First-principles data

[GGA-PBE] (100)-oriented Cd2ZnS3 surface [C2], 6.0 Å thick layer: IP = 5.94 eV